[HSE] Na2Li3InO4 (C2, no. 5): formation energy from the elements = -1.54 eV per atom
[HSE] TiNb2Al9 (P-3m1, no. 164) (remark: doubtful: it includes the strain energy of another functional's geometry): formation energy from the elements = -0.35 eV per atom